Simulation summary

Formula  Space group  Method  Result
Cl12La7Pd  P-1  HSE  max abs(m) in La atomic spheres 0.53 μ_B
KNa4Cu3F12  Im-3  HSE  max abs(m) in Cu atomic spheres 0.61 μ_B